DFT results

| compound | system | method | substitution energy [eV] |
|---|---|---|---|
| L12 TiAl<sub>3</sub> | point defect Pd<sub>Ti</sub>, sublattice concentration 1/8 | MACE-MPA-0 (machine-learned potential) | 0.5 |
| Cr3Si-type Nb<sub>3</sub>Si | point defect Sb<sub>Si</sub>, sublattice concentration 1/8 | hybrid DFT (HSE06) | 0.2 |